crystal & space group & case & method & remark & volume per atom [Å^3/atom] \\
\hline
RbBaSbCl$_6$ & P312 & - & DFT (LDA) & doubtful: it relaxed to a cell whose proportions differ from the given one's by over 8% & 32.9 \\
B$_4$N$_2$PAs & R3m & -1.5% uniaxial strain along [0001] & DFT-HSE06 & - & 9.0 \\
ordered Zr$_{0.5}$Ti$_{0.5}$N & P$\bar{3}$m1 & - & DFT-HSE06 & - & 10.6 \\
Cr$_2$MoVN$_4$ & P3m1 & +1.6% biaxial strain in the (0001) plane & r2SCAN+rVV10 & - & 8.8 \\